Relaxed structures from a DFT study of interstitial H near the interface of amorphous SiO2 on β-Ga2O3(010)

They can include metastable forms and reference structures, such as a clean host or a free molecule. Learned potentials proposed many of the starting structures, and made any amorphous part.

A periodic cell (Ga64HO176Si40, net moment 1 μB), relaxed in r2SCAN:
281
Lattice="12.2476 0 0 -2.7362 11.2917 0 0 0 24.9266" pbc="T T T"
O 1.219 3.106 0.138
O 8.731 5.075 0.335
O 9.943 2.68 0.455
Ga 6.751 5.202 0.516
Ga 9.78 6.663 0.474
Ga 0.135 4.472 0.627
O 7.92 10.523 0.588
Ga 4.078 0.952 0.655
O 3.837 9.575 0.697
O 6.113 1.286 0.803
O 5.386 4.134 0.768
O 4.771 7.108 0.836
O 8.43 8.038 0.792
Ga 2.825 6.261 0.946
O 2.181 0.628 1.01
O 0.922 6.033 1.048
O 0.75 8.804 0.987
Ga 5.418 10.276 1.027
Ga -2.245 11.227 0.989
Ga 2.456 9.406 1.817
O -1.557 6.825 2.075
Ga 4.466 3.854 2.244
O -0.789 4.072 2.225
O -2.194 9.796 2.212
O -0.022 1.208 2.302
O 3.773 2.141 2.318
O 7.006 5.901 2.313
Ga 0.392 7.362 2.254
Ga 7.041 1.511 2.4
Ga 1.871 1.778 2.434
O 7.822 3.18 2.404
Ga 9.714 3.342 2.413
O 3.164 5.129 2.44
Ga 5.748 7.214 2.392
O 6.346 8.99 2.364
O 1.787 10.985 2.352
O 8.294 0.15 2.503
O 2.438 7.624 2.46
Ga 8.306 9.107 2.479
Ga 9.824 6.554 3.714
Ga -1.064 9.942 3.711
Ga 11.262 0.913 3.806
O 1.525 2.971 3.836
Ga 0.251 4.287 3.754
Ga 7.237 4.549 3.758
O 9.23 4.793 3.773
O 0.065 8.507 3.77
H 4.213 8.546 3.803
O 2.277 0.416 3.89
Ga 4.283 0.685 3.883
O 6.102 1.278 3.944
O 9.98 2.214 3.872
O 5.408 4.003 3.859
O 0.842 6.034 3.886
Ga 2.848 6.303 3.904
O 4.734 7.043 3.912
O 8.571 7.9 3.864
O 4.009 9.517 3.91
O 7.851 10.461 3.886
Ga 5.865 10.27 3.96
Ga 1.793 1.723 5.348
O -0.709 4.027 5.305
O 7.011 5.703 5.343
O -1.48 6.737 5.295
O -2.036 9.71 5.301
O -0.032 1.101 5.368
O 3.768 1.993 5.375
O 7.733 3.196 5.364
Ga 9.705 3.439 5.365
Ga 4.398 3.761 5.394
O 3.169 5.134 5.403
Ga 5.8 7.06 5.447
Ga 0.36 7.334 5.35
O 2.355 7.619 5.395
O 6.359 8.855 5.387
Ga 8.373 9.106 5.395
Ga 2.902 9.393 5.427
O 1.714 10.755 5.41
O 8.323 0.073 5.469
Ga 7.118 1.457 5.455
O 9.95 2.188 6.827
O 1.563 2.889 6.839
Ga 0.324 4.236 6.808
O 9.218 4.72 6.826
Ga 9.771 6.495 6.833
O 8.569 7.883 6.845
O 2.292 0.362 6.902
Ga 11.198 0.861 6.878
O 6.077 1.191 6.945
Ga 7.213 4.487 6.866
O 0.894 5.994 6.886
Ga 2.917 6.269 6.941
O 0.135 8.479 6.897
O 3.941 9.562 6.939
Ga -1.046 9.875 6.854
Ga 5.803 10.119 6.926
O 7.842 10.398 6.887
Ga 4.257 0.632 6.952
O 5.366 3.916 6.964
O 4.782 6.864 6.956
Ga 1.785 1.679 8.305
O 7.727 3.08 8.336
Ga 9.736 3.324 8.326
O -0.679 3.942 8.311
O 8.31 0.04 8.428
O -0.017 0.991 8.398
O 3.141 5.074 8.445
O 7.096 5.676 8.386
O -1.494 6.63 8.39
Ga 0.352 7.232 8.427
O 2.343 7.579 8.415
O 6.325 8.817 8.402
Ga 8.338 9.076 8.35
O -2.057 9.625 8.381
Ga 7.046 1.364 8.496
O 3.761 1.971 8.478
Ga 5.823 7.002 8.5
Ga 2.939 9.344 8.479
O 1.708 10.713 8.503
Ga 4.433 3.766 8.6
O 10.076 2.087 9.837
O 1.449 2.764 9.82
Ga 0.279 4.169 9.841
O 9.319 4.561 9.754
O 8.517 7.793 9.766
Ga 7.357 4.359 9.882
O 0.886 5.89 9.922
Ga 9.719 6.383 9.896
Ga -1.084 9.698 9.943
Ga 5.796 10.137 9.873
O 7.815 10.35 9.88
O 2.259 0.182 9.976
Ga 4.201 0.641 10.018
Ga 11.26 0.741 9.95
O 6.018 1.185 10.021
Ga 2.884 6.288 9.952
O 4.777 6.889 9.986
O -0.068 8.217 10.021
O 3.942 9.605 9.988
O 5.509 4.108 10.072
O 7.854 3.098 11.242
Ga 1.759 1.629 11.274
Ga 9.727 3.191 11.309
O 3.472 5.066 11.33
O 2.378 7.551 11.315
Ga 8.125 8.746 11.31
O 3.603 1.854 11.419
O -0.644 3.807 11.426
O 7.229 5.716 11.389
Ga 5.297 5.754 11.358
O 9.907 9.571 11.392
O 8.173 0.12 11.495
O 6.3 9.144 11.513
O 0.051 0.817 11.605
Ga 6.993 1.548 11.565
Ga 0.583 7.15 11.643
Ga 3.067 9.199 11.587
O 9.852 6.15 11.704
O 1.61 10.387 11.79
Ga 3.457 3.509 12.162
O 1.65 3.152 12.548
Si 8.411 6.233 12.482
Si -2.253 10.758 12.496
Si 5.561 10.168 12.587
O -0.039 8.497 12.718
Si 0.304 4.123 12.775
O 0.601 5.674 12.764
O 8.137 7.766 12.841
O 9.822 2.297 12.894
O -0.709 11.067 12.87
O 5.903 1.531 12.981
O 4.145 9.568 12.989
Si 0.546 9.95 12.98
O 5.072 6.295 13.108
O 4.619 3.77 13.688
O 9.037 10.42 13.706
O 8.489 5.284 13.782
O 6.437 10.636 13.836
O -0.381 3.464 14.075
Si 5.731 2.543 14.178
Si 10.535 2.555 14.302
Si 4.551 5.407 14.306
O 1.075 10.001 14.51
O 7.092 3.253 14.577
Si 7.797 10.869 14.667
O 3.008 5.534 14.809
O 10.816 1.121 15.024
Si 8.292 4.245 14.997
O 9.605 3.394 15.314
O 5.041 1.832 15.425
O 5.55 5.452 15.545
O 1.312 7.513 15.606
Si 1.282 9.134 15.862
O 7.714 9.934 15.963
Si 2.341 6.333 16.074
O 7.937 4.973 16.386
O 7.086 7.41 16.395
O 2.704 9.561 16.495
Si 6.645 5.894 16.648
O 5.218 9.236 16.606
O 3.615 7.099 16.741
Si 6.783 8.928 16.813
Si 4.615 2.036 16.956
O 0.186 9.519 16.991
O 3.096 1.509 17.061
O 1.636 5.277 17.112
Si 3.841 8.65 17.18
O 4.698 3.598 17.389
O 5.575 1.204 17.958
O 6.106 5.629 18.154
O 0.82 1.903 18.341
O 10.541 2.174 18.387
O 7.044 9.062 18.385
Si 2.343 1.418 18.487
O 7.98 2.04 18.49
O 8.788 10.997 18.463
Si 0.024 9.706 18.595
Si 5.268 4.366 18.717
Si 1.088 5.487 18.652
O -0.523 5.394 18.751
O 3.725 8.626 18.799
Si 11.735 1.244 18.934
O 1.585 6.989 18.948
O -1.136 8.684 19.029
O -0.427 11.194 18.994
Si 6.523 1.769 19.148
Si 9.262 2.693 19.22
O 9.384 4.297 19.351
Si 7.871 9.999 19.373
O 3.125 2.369 19.522
O 1.365 9.462 19.472
O 6.074 3.269 19.595
Si 2.382 8.211 19.62
O 4.093 4.852 19.704
O 1.606 4.468 19.812
Si 10.545 5.3 19.862
O 9.805 6.708 20.061
Si 10.158 8.258 20.24
Si 3 3.792 20.299
O 8.783 9.065 20.294
O 6.471 0.742 20.381
O 6.907 10.844 20.355
O 11.651 1.186 20.569
O 9.248 2.12 20.737
O 2.71 7.772 21.126
Si 10.156 0.86 21.201
O -1.036 4.926 21.308
O -1.37 8.579 21.653
Si 5.764 0.381 21.797
O 4.268 0.98 21.808
O 3.244 3.45 21.86
O 3.196 10.094 22.065
Si 2.922 8.571 22.514
O 10.048 0.613 22.746
Si 3.46 2.051 22.747
Si 11.095 4.231 22.748
O -0.175 2.95 22.786
O 1.944 1.473 22.945
O 9.533 3.779 22.93
O 6.588 1.117 22.966
O 4.202 7.842 23.228
Si -1.874 8.657 23.169
O 8.841 9.268 23.339
O 1.562 8.441 23.396
Si 0.789 2.147 23.814
O 10.31 7.203 23.803
O 6.486 6.388 24.03
O -0.853 9.604 24.002
O 4.086 2.244 24.193
O -0.92 4.976 24.172
Si 5.367 7.516 24.278
O -0.13 0.931 24.445
Si 7.061 1.475 24.42
O 7.542 3.032 24.365
Si 9.014 3.67 24.435
O 6.268 8.951 24.418
Si 0.737 9.439 24.404
O 1.519 10.809 24.433
Ga 10.222 0.918 24.494
Si 7.888 9.128 24.614
O 8.37 0.527 24.817

A periodic cell (Ga64HO176Si40, charge -1), relaxed in r2SCAN:
281
Lattice="12.2476 0 0 -2.7362 11.2917 0 0 0 24.9266" pbc="T T T"
O 1.151 3.124 0.152
O 8.707 5.119 0.316
O 9.938 2.713 0.436
Ga 2.855 5.645 0.388
Ga 4.072 1.161 0.517
Ga 6.71 5.23 0.543
Ga 9.801 6.687 0.477
O 7.779 10.541 0.552
Ga 0.104 4.541 0.66
O 6.094 1.299 0.8
O 8.433 8.064 0.77
O 3.963 9.726 0.801
O 5.465 4.036 0.872
O 4.766 7.178 0.859
O 2.227 0.652 1.019
O 0.957 6.067 1.03
Ga 5.618 10.334 1.002
Ga -2.196 11.236 0.992
O 0.534 8.951 1.081
O -1.549 6.794 2.067
H 1.026 10.244 2.055
Ga 0.531 7.434 2.204
O -2.221 9.805 2.201
O 0.008 1.187 2.319
O 3.842 2.048 2.312
Ga 4.47 3.838 2.317
O -0.772 4.047 2.252
O 6.992 5.923 2.328
Ga 3.09 9.313 2.287
Ga 7.083 1.515 2.38
O 7.848 3.185 2.412
Ga 9.732 3.343 2.436
O 3.103 5.016 2.398
Ga 5.688 7.225 2.418
O 6.384 8.978 2.387
O 8.39 0.204 2.498
Ga 1.899 1.752 2.477
Ga 8.31 9.053 2.496
O 1.784 10.674 2.524
O 2.392 7.689 2.635
Ga 9.891 6.531 3.711
Ga -1.113 9.883 3.738
Ga 11.259 0.878 3.807
Ga 0.292 4.271 3.769
Ga 7.243 4.572 3.753
O 9.241 4.779 3.797
Ga 2.875 6.257 3.809
O -0.005 8.452 3.796
O 2.299 0.356 3.889
Ga 4.288 0.636 3.941
O 6.102 1.21 3.897
O 10.002 2.197 3.881
O 1.552 2.927 3.869
O 5.442 3.932 3.907
O 0.873 5.996 3.923
O 4.744 6.888 3.925
O 8.626 7.874 3.882
O 4.045 9.617 3.892
Ga 5.845 10.235 3.948
O 7.862 10.428 3.908
O -0.69 3.981 5.313
O -1.455 6.687 5.32
Ga 0.393 7.304 5.341
O -2.055 9.697 5.337
O -0.021 1.067 5.372
Ga 7.122 1.411 5.424
Ga 1.798 1.685 5.371
O 3.776 1.953 5.386
O 7.744 3.151 5.377
Ga 9.714 3.411 5.37
Ga 4.395 3.741 5.419
O 3.159 5.09 5.397
O 7.024 5.681 5.364
Ga 5.776 7.026 5.433
O 6.369 8.816 5.402
Ga 8.361 9.066 5.404
Ga 2.99 9.328 5.368
O 1.753 10.697 5.436
O 8.364 0.063 5.473
O 2.366 7.587 5.458
O 9.968 2.16 6.84
Ga 0.334 4.208 6.814
O 9.228 4.684 6.844
Ga 9.784 6.461 6.838
O 2.304 0.325 6.914
Ga 11.207 0.828 6.88
O 6.087 1.163 6.933
O 1.571 2.854 6.857
Ga 7.22 4.453 6.86
O 0.899 5.958 6.922
Ga 2.915 6.249 6.91
O 8.584 7.85 6.862
O 0.126 8.439 6.918
O 3.97 9.537 6.933
Ga -1.041 9.836 6.871
Ga 5.818 10.095 6.915
O 7.849 10.367 6.911
Ga 4.277 0.571 6.955
O 5.374 3.879 6.985
O 4.787 6.827 6.966
Ga 1.795 1.648 8.315
Ga 9.745 3.301 8.329
O -0.668 3.909 8.324
O 8.325 0.012 8.432
O -0.008 0.96 8.408
O 7.737 3.051 8.352
O 3.145 5.052 8.446
O 7.102 5.64 8.398
O -1.49 6.597 8.406
Ga 0.357 7.202 8.43
O 2.346 7.555 8.438
O 6.338 8.786 8.418
Ga 8.346 9.041 8.354
O -2.052 9.601 8.404
Ga 7.059 1.334 8.479
O 3.768 1.94 8.494
Ga 5.83 6.971 8.494
Ga 2.954 9.311 8.456
O 1.721 10.681 8.514
Ga 4.433 3.744 8.609
O 10.082 2.06 9.85
O 1.459 2.733 9.834
Ga 0.292 4.143 9.847
O 9.328 4.532 9.77
O 8.526 7.766 9.78
Ga 7.359 4.332 9.881
O 0.894 5.863 9.946
Ga 2.89 6.273 9.939
Ga 9.727 6.356 9.908
Ga 5.799 10.1 9.864
O 7.824 10.321 9.906
O 2.268 0.15 9.994
Ga 4.211 0.622 10.012
Ga 11.265 0.714 9.955
O 6.028 1.163 10.012
O 4.785 6.867 9.987
O -0.07 8.179 10.043
O 3.945 9.582 9.981
Ga -1.077 9.666 9.959
O 5.509 4.081 10.092
Ga 1.768 1.597 11.283
O 7.857 3.085 11.256
Ga 9.732 3.178 11.307
O 3.47 5.051 11.336
O 2.392 7.524 11.329
Ga 8.124 8.735 11.307
O 3.612 1.825 11.431
O -0.634 3.783 11.436
Ga 5.298 5.731 11.354
O 7.23 5.697 11.4
O 9.917 9.543 11.416
O 8.177 0.1 11.496
O 6.292 9.116 11.516
O 0.057 0.791 11.62
Ga 7 1.529 11.553
Ga 3.072 9.176 11.577
O 9.854 6.125 11.72
Ga 0.597 7.123 11.651
O 1.619 10.37 11.794
Ga 3.463 3.488 12.15
Si 8.409 6.222 12.485
Si -2.247 10.735 12.512
O 1.659 3.128 12.56
Si 5.559 10.148 12.581
O -0.007 8.473 12.746
Si 0.313 4.098 12.783
O 0.604 5.651 12.785
O 8.139 7.757 12.843
O 9.82 2.289 12.901
O -0.701 11.043 12.885
O 5.915 1.525 12.976
O 4.142 9.554 12.989
Si 0.564 9.936 12.987
O 5.065 6.28 13.106
O 4.613 3.755 13.699
O 9.049 10.412 13.733
O 8.482 5.287 13.799
O 6.44 10.613 13.831
O -0.374 3.437 14.085
Si 5.736 2.533 14.172
Si 10.532 2.543 14.307
Si 4.545 5.395 14.303
O 1.099 10.018 14.517
O 7.09 3.248 14.586
Si 7.79 10.855 14.672
O 3.008 5.533 14.827
O 10.796 1.108 15.037
Si 8.291 4.24 15.002
O 9.607 3.392 15.318
O 5.059 1.803 15.419
O 5.546 5.451 15.54
O 1.32 7.533 15.589
Si 1.286 9.148 15.867
O 7.689 9.925 15.972
Si 2.33 6.346 16.075
O 7.932 4.965 16.394
O 7.076 7.405 16.396
O 2.696 9.562 16.54
Si 6.639 5.888 16.643
O 5.206 9.226 16.676
O 3.595 7.096 16.777
Si 6.777 8.916 16.836
Si 4.604 2.026 16.936
O 3.08 1.503 17.014
O 0.169 9.519 16.981
O 1.575 5.318 17.105
Si 3.821 8.643 17.236
O 4.682 3.594 17.351
O 5.544 1.209 17.969
O 6.086 5.625 18.145
O 0.773 1.916 18.244
Si 2.292 1.429 18.422
O 10.491 2.232 18.361
O 7.078 9.033 18.404
O 8.732 11.038 18.41
O 7.927 2.104 18.507
Si 1.017 5.538 18.638
Si -0.003 9.722 18.584
Si 5.216 4.376 18.686
O -0.594 5.467 18.746
Si 11.689 1.286 18.874
O 3.691 8.618 18.854
O -0.481 11.211 18.948
O 1.541 7.021 18.97
O -1.149 8.69 19.032
Si 6.477 1.796 19.163
Si 9.225 2.745 19.223
O 9.339 4.348 19.369
Si 7.868 10.033 19.364
O 3.055 2.394 19.457
O 1.337 9.505 19.467
O 5.984 3.285 19.606
O 4.005 4.884 19.615
Si 2.33 8.238 19.668
O 1.517 4.481 19.767
Si 10.5 5.35 19.887
O 9.766 6.759 20.114
Si 2.922 3.822 20.221
Si 10.158 8.306 20.273
O 8.811 9.161 20.312
O 6.889 10.885 20.324
O 6.442 0.769 20.392
O 11.639 1.228 20.51
O 9.237 2.153 20.73
Si 10.157 0.895 21.174
O 2.598 7.815 21.189
O -1.057 4.944 21.309
O -1.347 8.629 21.666
Si 5.714 0.414 21.805
O 4.219 1.026 21.775
O 3.171 3.496 21.777
O 3.129 10.13 22.073
Si 2.871 8.614 22.578
O 10.087 0.635 22.715
Si 3.405 2.125 22.673
O -0.235 2.948 22.794
Si 11.061 4.253 22.757
O 1.914 1.527 22.948
O 9.495 3.816 22.923
O 6.522 1.163 22.972
O 4.176 7.905 23.239
Si -1.825 8.741 23.198
O 8.874 9.319 23.349
O 1.557 8.518 23.522
Si 0.746 2.173 23.828
O 10.397 7.296 23.85
O 6.4 6.339 24.017
O -0.832 9.754 23.974
O 4.07 2.408 24.09
O -0.954 4.995 24.176
Si 5.328 7.513 24.297
O 6.284 8.918 24.333
Si 7.045 1.505 24.416
O 7.523 3.058 24.354
Si 8.988 3.709 24.438
O -0.131 0.915 24.459
Ga 10.217 0.963 24.467
Si 0.732 9.534 24.517
O 1.526 10.909 24.493
Si 7.877 9.136 24.585
O 8.367 0.585 24.766

A periodic cell (Ga64HO176Si40, charge -1), relaxed in r2SCAN:
281
Lattice="12.2476 0 0 -2.7362 11.2917 0 0 0 24.9266" pbc="T T T"
O 1.262 3.125 0.115
O 8.723 5.082 0.324
Ga 9.816 6.654 0.407
O 9.932 2.682 0.451
O 7.876 10.506 0.548
Ga 0.223 4.515 0.62
Ga 6.756 5.187 0.555
Ga 4.115 0.893 0.689
O 8.456 8.021 0.747
O 6.15 1.331 0.807
O 5.327 4.182 0.752
O 1.126 6.087 0.837
O 4.619 7.022 0.785
O 3.833 9.544 0.912
O 2.187 0.636 1.004
Ga 5.416 10.307 1.05
Ga -2.221 11.213 0.983
O 0.619 8.822 1.058
Ga 2.9 6.354 1.193
O -1.486 6.745 1.985
O -0.72 4.083 2.19
Ga 0.425 7.396 2.202
O -2.216 9.785 2.191
O -0.019 1.188 2.298
O 3.749 2.167 2.345
Ga 4.497 3.827 2.271
O 6.94 5.953 2.299
O 6.373 8.957 2.291
O 1.844 11.114 2.292
Ga 7.088 1.541 2.408
O 7.833 3.239 2.381
Ga 9.74 3.393 2.405
Ga 5.647 7.258 2.423
Ga 2.77 9.515 2.411
O 8.401 0.23 2.469
Ga 1.882 1.751 2.453
O 3.159 5.074 2.48
O 2.445 7.579 2.507
Ga 8.3 9.069 2.46
O 9.261 4.836 3.734
Ga 9.939 6.588 3.685
Ga -1.091 9.916 3.703
Ga 11.246 0.896 3.791
O 10.011 2.25 3.848
Ga 0.264 4.257 3.766
Ga 7.257 4.605 3.758
O 0.851 6 3.848
O 8.637 7.887 3.844
O -0.175 8.341 3.764
H 1.836 9.31 3.839
O 4.141 9.642 3.841
O 2.279 0.377 3.893
Ga 4.303 0.698 3.903
O 6.133 1.326 3.943
O 1.512 2.932 3.856
O 5.441 4.005 3.872
O 4.728 6.903 3.937
Ga 5.856 10.29 3.949
O 7.843 10.436 3.867
Ga 2.86 6.288 3.991
Ga 2.878 9.385 5.19
O -0.707 4.012 5.312
O -1.463 6.668 5.33
O -2.05 9.716 5.312
O -0.05 1.087 5.361
Ga 1.788 1.699 5.36
O 3.752 2.018 5.375
O 7.76 3.205 5.362
Ga 9.713 3.431 5.37
Ga 4.415 3.757 5.398
O 3.14 5.075 5.444
O 7.03 5.718 5.356
Ga 5.78 7.065 5.441
Ga 0.36 7.303 5.357
O 6.391 8.833 5.39
Ga 8.372 9.084 5.386
O 8.408 0.119 5.481
Ga 7.144 1.449 5.459
O 2.352 7.545 5.459
O 1.762 10.859 5.477
O 9.961 2.188 6.838
Ga 0.315 4.222 6.821
O 9.224 4.706 6.849
Ga 9.771 6.479 6.846
O 8.582 7.87 6.847
O 3.916 9.546 6.82
O 2.279 0.366 6.915
Ga 11.186 0.84 6.873
O 1.542 2.871 6.852
Ga 7.224 4.489 6.861
O 0.874 5.974 6.919
O 0.124 8.47 6.897
Ga -1.046 9.876 6.852
Ga 5.769 10.097 6.883
O 7.844 10.378 6.897
Ga 4.279 0.662 6.968
O 6.104 1.238 6.96
O 5.379 3.923 6.973
Ga 2.909 6.272 6.95
O 4.785 6.838 6.967
Ga 1.772 1.668 8.307
Ga 9.736 3.323 8.334
O -0.682 3.934 8.332
Ga 8.336 9.069 8.334
O 8.306 0.017 8.411
O -0.033 0.983 8.406
O 7.74 3.081 8.363
O 7.105 5.667 8.4
O -1.496 6.624 8.409
Ga 0.348 7.234 8.426
O 2.337 7.579 8.427
O 6.319 8.803 8.395
Ga 2.947 9.35 8.373
O -2.057 9.621 8.386
Ga 7.068 1.362 8.503
O 3.762 1.976 8.486
O 3.138 5.073 8.463
Ga 5.825 6.99 8.499
O 1.716 10.721 8.505
Ga 4.438 3.771 8.599
O 1.451 2.757 9.827
O 9.325 4.558 9.781
O 8.513 7.789 9.763
Ga 5.78 10.107 9.841
O 10.062 2.076 9.851
Ga 0.284 4.166 9.85
Ga 7.356 4.356 9.886
O 0.885 5.887 9.948
Ga 9.718 6.383 9.909
O 3.924 9.594 9.93
Ga -1.085 9.692 9.941
O 7.809 10.337 9.895
O 2.259 0.177 9.982
Ga 4.208 0.637 10.007
Ga 11.248 0.732 9.953
O 6.023 1.189 10.024
Ga 2.888 6.297 9.951
O 4.782 6.887 9.994
O -0.068 8.212 10.03
O 5.506 4.109 10.086
Ga 1.762 1.617 11.272
O 7.846 3.108 11.265
Ga 9.722 3.197 11.307
O 2.383 7.54 11.33
Ga 8.111 8.759 11.289
O 3.608 1.842 11.426
O -0.642 3.798 11.437
O 3.471 5.074 11.35
O 7.226 5.722 11.402
Ga 5.296 5.755 11.365
O 9.907 9.564 11.398
O 8.169 0.115 11.48
O 6.273 9.125 11.493
Ga 3.057 9.201 11.531
O 0.051 0.811 11.612
Ga 6.995 1.547 11.564
Ga 0.587 7.131 11.642
O 9.848 6.161 11.722
O 1.6 10.38 11.78
Ga 3.461 3.503 12.149
Si 8.403 6.254 12.488
Si -2.254 10.752 12.499
O 1.656 3.143 12.554
Si 5.544 10.158 12.56
O -0.032 8.477 12.727
Si 0.308 4.109 12.783
O 0.599 5.662 12.785
O 8.127 7.791 12.834
O 9.811 2.304 12.898
O -0.709 11.05 12.88
O 5.915 1.527 12.992
O 4.122 9.569 12.954
Si 0.549 9.935 12.973
O 5.079 6.286 13.126
O 4.614 3.761 13.699
O 9.037 10.432 13.718
O 8.473 5.324 13.806
O 6.426 10.615 13.813
O -0.375 3.438 14.082
Si 5.736 2.545 14.18
Si 10.524 2.554 14.304
Si 4.547 5.396 14.315
O 1.085 9.99 14.504
O 7.092 3.268 14.578
Si 7.775 10.863 14.655
O 3.004 5.525 14.824
O 10.771 1.115 15.031
Si 8.289 4.263 15
O 9.606 3.416 15.311
O 5.06 1.831 15.437
O 5.533 5.445 15.567
O 1.301 7.502 15.615
Si 1.268 9.125 15.857
O 7.683 9.926 15.952
Si 2.329 6.321 16.084
O 7.928 4.971 16.401
O 7.066 7.406 16.425
O 2.678 9.549 16.522
O 5.187 9.225 16.612
Si 6.632 5.885 16.666
O 3.596 7.088 16.766
Si 6.756 8.93 16.815
Si 4.623 2.028 16.963
O 0.156 9.518 16.969
O 3.101 1.504 17.06
O 1.621 5.266 17.123
Si 3.817 8.639 17.203
O 4.695 3.588 17.407
O 5.578 1.196 17.969
O 6.1 5.614 18.176
O 0.81 1.913 18.313
O 10.53 2.204 18.39
O 7.008 9.095 18.384
O 8.766 11.02 18.449
Si 2.329 1.419 18.477
O 7.972 2.051 18.516
Si -0.004 9.706 18.573
Si 5.258 4.353 18.738
Si 1.077 5.48 18.664
O -0.535 5.393 18.767
O 3.703 8.618 18.824
Si 11.725 1.265 18.92
O 1.57 6.983 18.954
O -1.162 8.68 19.004
O -0.46 11.192 18.973
Si 6.517 1.756 19.17
Si 9.256 2.713 19.239
O 9.376 4.316 19.384
O 1.337 9.465 19.449
Si 7.855 10.021 19.366
O 3.105 2.361 19.524
O 6.056 3.252 19.622
Si 2.347 8.214 19.632
O 4.081 4.84 19.721
O 1.597 4.462 19.825
Si 10.545 5.313 19.894
O 9.81 6.722 20.096
Si 10.149 8.279 20.241
Si 2.987 3.777 20.317
O 8.764 9.068 20.267
O 6.46 0.714 20.388
O 6.909 10.868 20.361
O 11.658 1.208 20.555
O 9.253 2.136 20.751
O 2.629 7.785 21.15
Si 10.17 0.88 21.207
O -1.015 4.946 21.329
O -1.373 8.653 21.632
Si 5.742 0.368 21.811
O 4.25 0.97 21.796
O 3.238 3.434 21.874
O 3.172 10.082 22.094
Si 2.854 8.569 22.548
O 10.082 0.638 22.748
Si 3.454 2.024 22.768
O -0.169 2.972 22.805
Si 11.113 4.261 22.778
O 1.93 1.464 22.94
O 9.55 3.819 22.94
O 6.569 1.129 22.956
O 4.137 7.8 23.233
Si -1.878 8.686 23.158
O 8.818 9.267 23.314
O 1.543 8.407 23.479
O 10.29 7.196 23.713
Si 0.793 2.149 23.826
O -0.87 9.609 24.017
O 6.434 6.351 24.052
O 4.092 2.211 24.206
O -0.901 5.006 24.207
O 7.539 3.042 24.329
Si 5.326 7.485 24.256
Si 7.063 1.484 24.407
Si 9.009 3.674 24.435
O 6.237 8.893 24.399
O 1.5 10.8 24.402
O -0.132 0.944 24.464
Ga 10.219 0.907 24.51
Si 0.726 9.428 24.505
Si 7.865 9.105 24.592
O 8.358 0.506 24.763
